- trigonal CdMg2O3 (No. 164), element: H: hybrid DFT (HSE06) mean binding energy of hydrogen atoms in the host's interstices 0.57 eV, ΔV/V0 on H insertion 52.0 %, computed Eg after H filling 0.00 eV
- monoclinic Mo2SbS2 (No. 11), element: H: DFT (r2SCAN) mean binding energy of hydrogen atoms in the host's interstices -0.39 eV, ΔV/V0 on H insertion 12.4 %, hydrogen atoms accommodated per host formula unit 1
- Sr2Pt4As2P (I-4m2), element: H: DFT (r2SCAN) mean binding energy of hydrogen atoms in the host's interstices -0.22 eV, ΔV/V0 on H insertion 7.3 %, hydrogen atoms accommodated per host formula unit 4